Computed values

α-SnWO4; DFT-r2SCAN; density ρ: 7.36 g/cm^3; energy relative to the most stable decomposition products: 2 meV/atom; cohesion energy: 5.79 eV atom⁻¹
ScRu4Ge2 [P42/mnm]; DFT-PBEsol; density ρ: 9.23 g/cm^3; energy relative to the most stable decomposition products: 98 meV/atom; total DOS at the Fermi energy: 0.78 per eV per atom
monoclinic Co32IrB31 [Cm]; DFT-r2SCAN; density ρ: 8.00 g/cm^3; energy relative to the most stable decomposition products: 85 meV/atom; cohesion energy: 5.67 eV atom⁻¹; total DOS at the Fermi energy: 0.31 per eV per atom
CsK2Bi2ScO6 [P-3]; DFT-r2SCAN; density ρ: 5.32 g/cm^3; energy relative to the most stable decomposition products: 64 meV/atom; cohesion energy: 4.26 eV atom⁻¹
rhombohedral CoTe3 [R-3]; DFT-r2SCAN; density ρ: 7.32 g/cm^3; energy relative to the most stable decomposition products: 104 meV/atom; cohesion energy: 2.91 eV atom⁻¹; total DOS at the Fermi energy: 0.30 per eV per atom
Sc2Zr2GeSi2Se [Pmmn]; DFT-r2SCAN; density ρ: 5.15 g/cm^3; energy relative to the most stable decomposition products: 75 meV/atom; cohesion energy: 5.53 eV atom⁻¹; total DOS at the Fermi energy: 0.43 per eV per atom
CdZn2Sn3N6 [Pna21]; r2SCAN+rVV10; density ρ: 6.74 g/cm^3; energy relative to the most stable decomposition products: 36 meV/atom; cohesion energy: 3.73 eV atom⁻¹
trigonal MgZnTe2 [P3m1]; optB86b-vdW; density ρ: 4.67 g/cm^3; energy relative to the most stable decomposition products: 91 meV/atom
rhombohedral Ni2Pt3 [R-3m]; DFT-r2SCAN; density ρ: 16.85 g/cm^3; energy relative to the most stable decomposition products: 7 meV/atom; cohesion energy: 5.40 eV atom⁻¹; total DOS at the Fermi energy: 0.46 per eV per atom
orthorhombic Ti2(CN2)N2 [Immm]; DFT-r2SCAN; density ρ: 3.14 g/cm^3; energy relative to the most stable decomposition products: 65 meV/atom; cohesion energy: 6.23 eV atom⁻¹
orthorhombic Cs2Sc4O7 [Cmc2_1]; r2SCAN+rVV10; density ρ: 4.65 g/cm^3; energy relative to the most stable decomposition products: 11 meV/atom; cohesion energy: 6.28 eV atom⁻¹
monoclinic Ba4MnRh4Cu [P2/m]; r2SCAN+rVV10; density ρ: 5.79 g/cm^3; energy relative to the most stable decomposition products: 44 meV/atom; cohesion energy: 4.16 eV atom⁻¹; total DOS at the Fermi energy: 0.61 per eV per atom
rhombohedral LiFe7Co16Sn7P [R3m]; DFT-r2SCAN; density ρ: 8.85 g/cm^3; energy relative to the most stable decomposition products: 115 meV/atom; cohesion energy: 4.30 eV atom⁻¹; total DOS at the Fermi energy: 0.16 per eV per atom
tetragonal Sc4Hf11NbN16 [P4/mmm]; DFT (LDA); density ρ: 11.62 g/cm^3; energy relative to the most stable decomposition products: 16 meV/atom; total DOS at the Fermi energy: 0.30 per eV per atom
tetragonal YScSi [I4/mmm]; DFT-PBEsol; density ρ: 4.06 g/cm^3; energy relative to the most stable decomposition products: 2 meV/atom; total DOS at the Fermi energy: 1.29 per eV per atom
trigonal KInHfTeSe6 [P312]; r2SCAN+rVV10; density ρ: 4.96 g/cm^3; energy relative to the most stable decomposition products: 49 meV/atom; cohesion energy: 3.76 eV atom⁻¹